Simulation summary

| Formula | Space group | expt. | Method | Bulk modulus [GPa] |
|---|---|---|---|---|
| Sc₂GaBAl₄N₈ | I-4m2 | - | PET-OMat-S (machine-learned potential) | 179 |
| Pt₃Co₂Fe | P4/mmm | - | MACE-MPA-0 (machine-learned potential) | 225 |
| magnesium zirconate (MgZrO₃) | R-3 | - | MACE-MPA-0 (machine-learned potential) | 139 |
| Mo2WAl | Imm2 | - | PET-MAD-S 1.6 (machine-learned potential) | 203 |
| InTlPt₁₀AsP | Pmm2 | - | PET-OMat-S (machine-learned potential) | 184 |
| Zr₂HfN₃ | P-3m1 | - | DFT-PBEsol | 273 |
| zinc silicon nitride (ZnSiN₂) | R3m | - | PET-OMAD-S (machine-learned potential) | 182 |
| PtPdGe2 | Pmn21 | - | MACE-MPA-0 (machine-learned potential) | 129 |
| GaZrHf | Ima2 | - | PET-OMAD-S (machine-learned potential) | 106 |
| SnHf2SiO8 | P-1 | - | SevenNet-l3i5 (machine-learned potential) | 206 |
| SnO2 | P3121 | SnO2 (rutile, P42/mnm): bulk modulus 212.3 GPa | MACE-MPA-0 (machine-learned potential) | 5 |
| In₃AlC₂O₂ | P3m1 | - | SevenNet-0 (machine-learned potential) | 118 |
| SbTaO₄ | Pc | - | MACE-MPA-0 (machine-learned potential) | 75 |
| ZnCaRbCsBr₆ | F-43m | - | PBE+D3 | 29 |
| BiPdHf | I4mm | - | PET-OMat-S (machine-learned potential) | 86 |
| IrCo | P4/mmm | - | DFT (LDA) | 350 |